crystal & symmetry & case & functional & remark & volume [Å³/atom] \\
\hline
MgZn$_{2}$WN$_{4}$ (magnesium zinc tungsten nitride) & No. 121 & - & DFT-r2SCAN & - & 12 \\
FeNi$_{2}$B (iron nickel boride) & No. 62 & - & DFT-PBEsol & - & 9 \\
ordered Hf$_{0.5}$Ti$_{0.5}$O$_{2}$ & No. 19 & - & DFT-HSE06 & - & 12 \\
Ni2AgCu3 & P4/mmm & - & r2SCAN+rVV10 & - & 12 \\
Pb4HgSTe4 & I4mm & - & DFT-r2SCAN & - & 33 \\
Zr$_{4}$CrN$_{5}$ (zirconium chromium nitride) & No. 166 & - & PET-OMat-S (machine-learned potential) & - & 11 \\
As$_{2}$Ga$_{2}$In$_{5}$P$_{5}$ & No. 44 & - & SevenNet-0+D3(BJ) (machine-learned potential) & - & 25 \\
Mg$_{2}$SnCdSe$_{4}$ (magnesium tin cadmium selenide) & No. 12 & - & PET-MAD-S 1.6 (machine-learned potential) & - & 23 \\
intermetallic SrPdIn$_{3}$Ga & No. 8 & - & PET-OMAD-S (machine-learned potential) & - & 23 \\
ordered Ca$_{5}$N$_{2}$Se$_{0.5}$S$_{1.5}$ & No. 1 & - & HSE12s+SOC & - & 21 \\
S$_{6}$Se$_{4}$Sn$_{4}$Ta & No. 156 & - & rev-vdW-DF2 & - & 23 \\
intermetallic Pt$_{4}$CoRuCu$_{8}$ & No. 10 & - & DFT-PBEsol & - & 13 \\
Ba$_{2}$NiAg$_{3}$Si$_{2}$ (barium nickel silver silicide) & No. 156 & at 2 GPa & HSEsol+SOC & - & 22 \\
NbCr$_{2}$InB$_{4}$ (niobium chromium indium boride) & No. 47 & - & r2SCAN+rVV10 & - & 10 \\
SrAg$_{4}$Ge$_{3}$ (strontium silver germanide) & No. 123 & - & MACE-MPA-0 (machine-learned potential) & - & 22 \\
intermetallic Ag$_{5}$Cu$_{3}$ & No. 107 & - & DFT-PBEsol & - & 15 \\
LaO$_{2}$ (lanthanum oxide) & No. 141 & - & DFT-PBEsol & - & 20 \\
BaTiPb2O6 & P4mm & - & optPBE-vdW & - & 15 \\
CoIr$_{3}$Mn$_{4}$Rh$_{4}$Si$_{4}$ & No. 215 & - & DFT-PBEsol & - & 13 \\
ordered Mo$_{0.375}$W$_{0.625}$ & No. 229 & - & DFT-PBEsol & - & 16 \\
Fe$_{3}$C$_{2}$ (iron carbide) & No. 63 & - & HISS & doubtful: the cell isn't fully relaxed & 9 \\
SnTe$_{2}$ (tin telluride) & No. 205 & started as pyrite & rVV10 & - & 37 \\
intermetallic Ta$_{2}$W$_{3}$Nb$_{2}$ & No. 166 & - & DFT-r2SCAN & - & 17 \\
α-CO & P213 & at 2 GPa & rev-vdW-DF2 & - & 16 \\